Within HSE06, YP12I3 (P21/m) is found to have a calculated band gap E_g of 0.49 eV.
Within HSE06, ordered GaSe0.75S0.25 (P3m1) is found to have a calculated band gap E_g of 1.80 eV.
Within HSE06, lithium borofluoride (I41/amd) is found to have a calculated band gap E_g of 11.57 eV.
Within r2SCAN+rVV10, Rb3BN2 (Pnnm) is found to have a calculated band gap E_g of 1.93 eV.
Within HSE06, K2Mg(SeO3)2 (R-3m) is found to have a calculated band gap E_g of 6.08 eV.
Within HSE06, LiInH4 (I41/a) is found to have a calculated band gap E_g of 3.92 eV.
When TlInSe2 (I4/mcm) is measured, the band gap is 1.1 eV. Within HSE06, TlInSe2 (P63/mmc) is found to have a calculated band gap E_g of 0.88 eV.
CaCu2S2 (P-3m1) was studied in HSE06, where its calculated band gap E_g equals 2.48 eV.